Simulation summary

underdense amorphous InGaZnO4 of density 4.75 g/cm³, Ga atom (bonded to 4 O; 3.70 Å from the defect) at an O vacancy holding two H (charge +2; as one H on metal and a hydroxyl; the missing O was bonded to 1 In, 1 Ga and 1 Zn; nearest metals Ga at 1.8 Å, In at 2.1 Å, Zn at 2.6 Å, Ga at 3.1 Å and Zn at 3.8 Å) by DFT-r2SCAN (remark: such values missed their lab check; a learned potential made the glass) → NQCC C_Q for Ga-71 21.5 MHz, EFG asymmetry parameter η 0.81